formula, space group, case, theory, remark, result
wurtzite AlN, P63mc, "Ni on Al's site, charge +1, spin 1, about C3v symmetry, nucleus: Al with 4 N at 1.87 to 1.94 Å, 3.13 Å from the atom with the most spin, mean of 3 alike", hybrid DFT (HSE06), may be spin-contaminated, quadrupole coupling constant CQ(²⁷Al) 5.51 MHz; electric field gradient asymmetry parameter 0.73; Voronoi spin population of the atom 0.004 electrons; PAW-sphere s spin population of the atom 0.002 electrons; Np↑ − Np↓ in the atom's PAW sphere 0.002 electrons; d contribution to the site's PAW-sphere spin magnetisation -0.001 electrons
sapphire (aluminum oxide), -, "molybdenum-for-aluminum substitution, charge +2, spin 1/2, about C1 symmetry, nucleus: Al with 6 O at 1.83 to 2.00 Å, 3.58 Å from the atom with the most spin", PBEsol on HSE06 geometries, -, quadrupole coupling constant CQ(²⁷Al) 3.04 MHz; Voronoi spin population of the atom 0.007 electrons